Relaxed structures from a DFT study of the gas-phase oxidative addition Ru(C2H5)Cp(CO) + HBr → RuH(C2H5)CpBr(CO)

They can include metastable forms and fragments. Learned potentials proposed many of the starting structures.

A free molecule (1 Br, 8 C, 11 H, 1 O and 1 Ru atoms, singlet), relaxed in ωB97X-D3(BJ):
22
pbc="F F F"
Ru -0.571 0.28 -0.576
Br -2.037 -1.288 -1.86
C -0.847 -1.287 0.898
H -1.925 -1.462 1.004
H -0.441 -2.181 0.405
C -0.198 -1.049 2.256
H 0.899 -0.97 2.196
H -0.422 -1.891 2.935
H -0.568 -0.134 2.746
C 0.82 1.067 -2.121
H 0.477 1.453 -3.079
C 1.225 -0.276 -1.863
H 1.188 -1.098 -2.576
C 1.591 -0.377 -0.497
H 1.924 -1.284 0.005
C 1.408 0.906 0.114
H 1.625 1.162 1.15
C 0.941 1.806 -0.899
H 0.736 2.868 -0.769
C -1.755 1.071 0.612
O -2.476 1.57 1.345
H -1.596 1.114 -1.424
